compound & case & theory & remark & lg(k/s⁻¹) for the reaction starting from the adsorbed state, 250 °C \\
\hline
a-SiO$_2$ with an OH site density of 4.1 sites/nm² & reaction O-[C4H12NSi]* + MoCp2H2 → O-MoH(C5H5)2* + [C4H12NSi]H (MoCp2H2 = bis(cyclopentadienyl)dihydridomolybdenum) at a full inhibitor layer of bis(dimethylamino)dimethylsilane (bound by SiMe2(NMe2)2 + H* → SiC4H12N* + C2H7N; 2.1 per nm²), cell footprint 1.45 nm², gas pressure set to 10 Pa & transition-state theory on rev-vdW-DF2//r2SCAN+rVV10 & not checked against measurements; from a constrained structure, not a true saddle; one patch of a glass that a learned potential made; the slab has a lower form; with estimated vibrations & -24.7 \\
amorphous Al2O3 with 7.2 OH per nm² & reaction Ru(tmm)(CO)3 → Ru(tmm)(CO)2* + CO (Ru(tmm)(CO)3 = tricarbonyl(trimethylenemethane)ruthenium) at a full inhibitor layer of acetic acid (bound by AcOH + OH* → C2H3O2* + H2O; 5.4 per nm²), 1.11 nm² cell, gas at 10 Pa & transition-state theory on ωB97M-V//r2SCAN+rVV10 & not checked against measurements; a higher saddle may lie on the way; a surface atom is drawn up, over an unknown barrier; an unconfirmed saddle; one patch of a glass that a learned potential made; the reference layer relaxed to a lower form; the slab has a lower form; with estimated vibrations & -14.0 \\